r2SCAN meta-GGA run on YCuSb2 (space group P4/nmm), (113) surface finished: surface energy = 0.80 J/m²
RPBE run on Sm3ThN4 (space group #65), (010) slab finished: adsorption energy of whole N2 in RPBE = -0.15 eV